First-principles data

UB12H12 (P31c); r2SCAN; m*_DOS (electrons): 11 m_e; effective density of states in the conduction band at room temperature: 9.3e+20 per cm³; energy offset of the next same-spin conduction band: 0.00 eV; mh: 11 m_e; m*_DOS,h: 9.9 m_e; effective density of states for holes at room temperature: 7.8e+20 per cm³
SrCu(OH)4·H2O (P2/c); r2SCAN; m*_DOS (electrons): 10 m_e; effective density of states in the conduction band at room temperature: 8e+20 per cm³; energy offset of the next same-spin conduction band: 0.00 eV; m*_DOS,h: 20 m_e; effective density of states for holes at room temperature: 2.2e+21 per cm³; energy separation to the next valence band of the same spin: 0.00 eV
Ca10V3O12(PO4)3F2 (P-6); r2SCAN; m*_DOS (electrons): 26 m_e; effective density of states in the conduction band at room temperature: 3.3e+21 per cm³; energy of the next conduction band above the lowest one: 0.00 eV; m*_DOS,h: 19 m_e; effective density of states for holes at room temperature: 2.1e+21 per cm³; E(VB) − E(VB−1): 0.06 eV
BaPdS2 (Cmcm); r²SCAN+rVV10; m*_DOS (electrons): 0.60 m_e; effective density of states in the conduction band at room temperature: 1.2e+19 per cm³; energy of the next conduction band above the lowest one: 1.29 eV; mh: 1.4 m_e; m*_DOS,h: 3.8 m_e; effective density of states for holes at room temperature: 1.8e+20 per cm³